Simulation summary

| Crystal | Symmetry | System | Method | Remark | Result |
|---|---|---|---|---|---|
| O impurity at the bcc-Mo Σ19(116)[1-10] STGB | - | one solute atom per 0.61 nm² | DFT-PBEsol | only its sign in r2SCAN was checked against measurements | Rice-Wang change in work of separation per solute atom, solute at its most stable site on either fracture surface (negative if embrittling) -1.45 eV |
| polar orthorhombic Hf<sub>0.5</sub>Zr<sub>0.5</sub>O<sub>2</sub> (space group 29) with cation-site Ga at 6.25% and compensating O vacancies on 1.56% of the O sublattice | - | (001) film at -2% biaxial strain, one quasi-random Hf15Zr15Ga2O63 cell, uniform polarization reversal with the polar and spacer layers swapping roles | DFT (LDA) | not checked against measurements | ferroelectric switching energy barrier 46.8 meV per formula unit; energy offset of the reversed-polarization state from the starting state, without dopant migration 31.2 meV per formula unit; half the switched polarization along c 53.0 μC cm⁻² |
| CH<sub>2</sub> on Ir(111) with 7.8 preadsorbed CO per nm² | - | 1.03 nm² cell | r²SCAN+rVV10//rev-vdW-DF2 | the same calculation in rev-vdW-DF2 missed its lab check on clean surfaces; the layer rearranges into a higher form than its reference, and a lower one may exist | formation energy relative to CH<sub>4</sub>(g) and H<sub>2</sub>(g) 1.02 eV |
| bare anatase TiO2(101) | - | ordered monolayer of the thiol C8H18S (R-SH → RS* + H*, R = octyl, H* on a surface anion) | rev-vdW-DF2 | not checked against measurements; a small difference, which magnifies errors; at one density or more, protons moved, so the layer isn't quite the equation's product | ΔE<sub>rxn</sub> per additional molecule for a coverage change from 2.58 to 3.45 nm⁻² (exothermic if negative) -1.2 eV; ΔE<sub>rxn</sub> per additional molecule for a coverage change from 3.45 to 5.17 nm⁻² (exothermic if negative) -1.3 eV |
| amorphous InGaZnO<sub>4</sub> cooled from the melt at 3 K/ps | - | O atom (bonded to 2 Ga and 1 Zn at 1.80 to 1.90 Å), defect-free, quenched sample 4 | DFT (r2SCAN) | such values missed their lab check; a learned potential made the glass | NQCC C_Q for ¹⁷O 5.47 MHz; EFG asymmetry parameter η 0.20 |
| a-SiO<sub>2</sub> with an OH site density of 4.1 sites/nm² | - | reaction O-H* + RuO4 → O-RuO3(OH)* at a full inhibitor layer of 1,2,4-triazole (bound by triazole + OH* → C2H2N3* + H2O; 3.4 per nm²), 1.45 nm² cell, gas at 10 Pa | transition-state theory on optB88-vdW//r²SCAN+rVV10 | not checked against measurements; an unconfirmed saddle; one patch of a glass that a learned potential made; the product can fall back, so it assumes a further step that takes 1 s; the slab has a lower form; with estimated vibrations | log10 of the site-normalised net rate (s⁻¹) at 150 °C, parallel reactions not considered -27.3; log10 of the site-normalised net rate (s⁻¹) at 250 °C, parallel reactions not considered -24.4; log10 of the site-normalised net rate (s⁻¹) at 350 °C, parallel reactions not considered -22.4 |
| amorphous Ga-Zn-O with Ga:Zn = 1:1 | - | O atom (bonded to 2 Ga and 1 Zn; 3.27 Å from the defect) at an O vacancy holding one H (charge +1; as H on metal; the missing O was bonded to 1 Ga and 3 Zn; nearest metals Zn at 1.7 Å, Zn at 1.8 Å, Zn at 2.6 Å, Ga at 3.2 Å and Ga at 3.2 Å) | LAK on r²SCAN geometries | such values missed their lab check; a learned potential made the glass; includes a lasting rearrangement of the glass | NQCC C_Q for ¹⁷O 5.30 MHz |
| an O vacancy with added 2 F near the interface of amorphous SiO2 on amorphous InGaZnO4 | - | 0.8 Å into the amorphous InGaZnO4 from interface 1 | hybrid DFT (HSE06) | one site in one model | net spin moment, q = +2 0.00 μ_B |
| dimer-reconstructed Si(100)-(2×1) surface with each dimer atom capped by one F | - | etch step (*Ge)2SiF2 → the surface without it + SiF2(g) (SiF2 leaving; once the site has reacted with 1 F2; Ge in place of three of the site's Si neighbours), 1.18 nm² cell | r²SCAN+rVV10 | this method missed its lab check on desorption | ΔE<sub>r</sub> for forming the separated products 2.98 eV; energy change on desorption of the gaseous product 0.43 eV |
| HfZrO<sub>4</sub> | Pc, No. 7 | complex formed by a Ti-for-Hf substitution and the H interstitial (Ti<sub>Hf</sub>–H<sub>i</sub>), an ordered alloy, in its lowest form at each charge | DFT (r2SCAN) | the supercell may bias an open shell's anisotropy; not checked against measurements | change in formation energy per unit tensile biaxial strain in the (001) plane for charge state -2 with the Fermi level at the valence band maximum -1 meV/%; strain coefficient of the formation energy for uniaxial stress along [100], tension positive, charge state q = -2, E<sub>F</sub> = VBM 67 meV/% |
| ZrGeTe | P4/nmm | r2SCAN structure | HSE06 + Boltzmann transport with a constant mean free path | not checked against measurements | transverse orbital magnetoresistance ratio averaged over three axes for field times mean free path of 100 T nm 3.9 %; transverse orbital magnetoresistance ratio averaged over three axes for field times mean free path of 1000 T nm 130 %; ordinary (orbital) longitudinal magnetoresistance averaged over three axes at a field–mean-free-path product of 100 T nm 3.0 %; ordinary (orbital) longitudinal magnetoresistance averaged over three axes at a field–mean-free-path product of 1000 T nm 54 % |
| interstitial F in the subsurface of Ni/Si-terminated NiSi(111) | - | axes b < a < c, 1.3 F atoms/nm², most stable site up to 2.15 Å deep | r²SCAN+rVV10 on rescaled rev-vdW-DF2 geometries | the same calculation in rev-vdW-DF2 missed its lab check on pure metals; a host atom moved far off its site; metastable, as a structure with a displaced host atom lies lower | absorption energy E<sub>abs</sub> of F referenced to HF(g) − 1/2 H<sub>2</sub>(g) (negative when exothermic) 1.83 eV; energy relative to the F adatom 3.84 eV |
| elementary step CH<sub>3</sub>CH(CH<sub>3</sub>)O* + * → CH<sub>3</sub>C(CH<sub>3</sub>)O* + H* on C54-TiSi<sub>2</sub>(111) with Si termination | - | - | optB88-vdW//rev-vdW-DF2 | the same calculation in rev-vdW-DF2 missed its lab check | activation energy from the adsorbed reactant 1.36 eV |
| silicon dangling bond (three carbon neighbors) with added fluorine near the interface between Al<sub>2</sub>O<sub>3</sub> and the (0001) face of 4H-SiC | - | 0.9 Å into the 4H-SiC from interface 1, the Si face, (0001), of 4H-SiC against Al2O3 | DFT (r2SCAN) | one site in one model; the site was built around H, so may be tight; a lower structure may be missing; includes a wider rearrangement of the stack; not checked against measurements | binding energy (positive if bound) relative to interstitial F 4.8 Å into the 4H-SiC (Fermi level at mid-gap of 4H-SiC) 6.05 eV; binding energy (positive if bound) relative to interstitial F 4.8 Å into the 4H-SiC (Fermi level at the CBM of 4H-SiC) 4.27 eV |
| neutral Sc atom interacting with a neutral Ag atom in vacuum | - | lowest electronic state found, relative to the separate atoms | scalar-relativistic Hartree-Fock | not checked against measurements | energy relative to the separated atoms at R = 2 Å 2.894 eV; energy relative to the separated atoms at R = 2.2 Å 1.212 eV; energy relative to the separated atoms at R = 2.4 Å 0.287 eV |
| NMe3 adsorbed on bare RuO2(110) | - | coverage 0.85 per nm², intact | r²SCAN+rVV10 | the slab's magnetism is unchecked; the slab's magnetism is probably much exaggerated | surface distortion energy 0.26 eV; molecular deformation energy on adsorption 0.10 eV; interaction energy (E<sub>int</sub>) of the distorted fragments, adsorbate and surface -2.24 eV; change in nonlocal dispersion energy on adsorption -0.49 eV |